First-principles data

GaB2N3 (Amm2) by GLLB-SC -> electron band mass 0.64 m_e
monoclinic Li₂ZnSiS₂Te₂ (C2) by SOGGA -> electron band mass 0.32 m_e
MgSiPAs (I212121) by GLLB-SC -> electron band mass 0.36 m_e
rhombohedral CsRhSeS (R3m) by DFT-HSE06 (remark: doubtful) -> electron band mass 0.35 m_e
trigonal CsLaPbF₆ (P321) by DFT-PBEsol -> electron band mass 0.79 m_e
cubic Cs₂KMoCl₆ (Fm3̄m) by optPBE-vdW (remark: doubtful) -> electron band mass 2.22 m_e
monoclinic ordered WS₁.₄Se₀.₆ (Cm), two-dimensional crystal, 1L nanosheet by HSE06+D3(BJ) -> electron band mass 0.28 m_e
cubic spinel Zn2GeO4 (Fd-3m) by vdW-DF-C09 -> electron band mass 0.22 m_e
monoclinic SrGe₂I₆ (C2/m) by r2SCAN+rVV10 -> electron band mass 0.47 m_e
monoclinic Ba₄Zn₂As₂BiSb (Pm) by DFT-r2SCAN -> electron band mass 0.24 m_e
orthorhombic hafnium molybdate (HfMo₂O₈) (Pmn2₁) by TM -> electron band mass 0.91 m_e
triclinic ordered Cd₀.₈Hg₀.₂Se₀.₂Te₀.₈ (P1) by SCAN -> electron band mass 0.05 m_e
monoclinic InGa₂Te₃ (Cm), two-dimensional crystal, 2 monolayers by PBEsol+D3 -> electron band mass 0.22 m_e
Sb2SSe2 (R-3m) by TASK -> electron band mass 0.19 m_e
monoclinic ordered Hf₀.₇₅Zr₀.₂₅O₂ (Pm) by DFT-PBEsol -> electron band mass 0.87 m_e
triclinic Zn₃Cd₃S₄Se₂ (P1) by DFT-PBEsol -> electron band mass 0.11 m_e